| compound | method | remark | log10 of the doping limit per cm³ |
|---|---|---|---|
| GaSb doped to 10^20.4 cm⁻³ with beryllium and grown at 700 °C with the anion chemical potential a fraction 0.8 of the way from the anion-poor to the anion-rich limit | VASP (PBEsol with hybrid band edges) | in holes, at the solubility limit | 20.04 |
| CuInSe2:Zn ([Zn] = 10^18 cm⁻³, growth temperature 400 °C, anion share 1, Cu share 1) | Our DFT code (r2SCAN) | in holes, at the solubility limit | 21.11 |
| GaAs doped to 10^19 cm⁻³ with beryllium and grown at 875 °C with the anion chemical potential a fraction 0.45 of the way from the anion-poor to the anion-rich limit | VASP (PBEsol with hybrid band edges) | in holes, at the solubility limit | 20.01 |
| GaAs, doped with 10^17.9 cm⁻³ Zn, grown at 750 °C with anion share 1 | VASP (PBEsol with hybrid band edges) | in holes, at the solubility limit | 19.73 |
| SnS, doped with 10^18.15 cm⁻³ Na, grown at 400 °C with anion share 1 and 10^−2.5 bar of hydrogen, annealed at 275 °C | VASP (PBEsol) | hydrogen from H2 or its compound with the anion, whichever gives it the lower chemical potential; in holes, at the solubility limit | 20.31 |
| ZnSe, doped with 10^17 cm⁻³ Li, grown at 700 °C with anion share 1 | Our DFT code (r2SCAN) | in holes, at the solubility limit | 19.69 |
| GaP, doped with 10^19 cm⁻³ Be, grown at 1000 °C with anion share 0.5 | VASP (PBEsol with hybrid band edges) | in holes, at the solubility limit | 19.41 |
| 4H-SiC, doped with 10^16.7 cm⁻³ B, grown at 1550 °C with anion share 1 and 10^−1 bar of hydrogen | VASP (PBEsol) | hydrogen from H2 or its compound with the anion, whichever gives it the lower chemical potential; in holes, at the solubility limit | 18.44 |
| sodium-doped SnSe with a dopant concentration of 10^17.5 cm⁻³, grown at 700 °C with anion share 1 and a hydrogen partial pressure of 10^0 bar | VASP (PBEsol with hybrid band edges) | in holes, at the solubility limit | 20.44 |
| Ge, doped with 10^20.4 cm⁻³ Ga, grown at 650 °C | Our DFT code (r2SCAN) | in holes, at the solubility limit | 20.78 |
| BAs with 15% BP, doped with 10^18.82 cm⁻³ Be, grown at 900 °C with anion share 0.5 | VASP (PBEsol) | in holes, at the solubility limit | 19.77 |
| 900 °C-grown GaP + 28% GaAs alloy (anion share 0, Be dopant at 10^17.18 atoms/cm³) | Our DFT code (r2SCAN) | in holes, at the solubility limit | 19.55 |